SOGGA gives Nb$_3$Mo$_3$CoAl [R3] an electronic DOS in a window of about ±0.4 eV centered on the Fermi energy of 1.058 states/eV per atom, a spin polarization near the Fermi level of 1.85 % and a maximum spin magnetic moment on a single atom of 1.092 μB.

GGA-PBEsol gives Yb$_3$Pd$_4$ [R$\bar{3}$] an electronic DOS in a window of about ±0.4 eV centered on the Fermi energy of 6.854 states/eV per atom.